PET-OMat-S (machine-learned potential) gives the (11-20) surface of ScVO3 (space group R-3) (5.1 Å film) a surface energy of 1.35 J/m2. r2SCAN+D3(BJ) gives Va<sub>Se</sub>[0] in hexagonal Lu<sub>2</sub>O<sub>2</sub>Se (space group P6<sub>3</sub>/mmc) (30-site supercell, all Δμ = 0 relative to the elemental phases) a defect formation energy of 4.93 eV. r2SCAN+rVV10 predicts that Ga<sub>Sc</sub> (site 2 of 2) in orthorhombic Sc<sub>2</sub>S<sub>3</sub> (space group Fddd) (substituted fraction x = 1/16) has a substitution energy of 4.55 eV. r2SCAN+rVV10 predicts that the (110) surface of tetragonal ordered W<sub>0.5</sub>Mo<sub>0.5</sub>Al (space group P4mm) (6.8-Å-thick slab) has a density of states within about 0.2 eV of the Fermi level of 0.657 states/eV per atom. r2SCAN gives MgLa2SiO6 (space group I4/m) a mean electron mass of 0.59 m_e. PBEsol gives the (10-10) surface of hexagonal Nb<sub>2</sub>V<sub>3</sub>Fe (space group P6<sub>3</sub>/mmc) (8.6-Å-thick slab) a surface energy of 2.94 J/m2. r2SCAN predicts that Au<sub>In</sub> (4-fold site) in tetragonal In<sub>3</sub>S<sub>4</sub> (space group I4<sub>1</sub>/amd) (substituted fraction x = 1/12) has a substitution energy of -0.16 eV. PBEsol gives the (110) surface of NbPt2 (space group Immm) (11.4 Å film) a surface energy of 2.18 J/m2.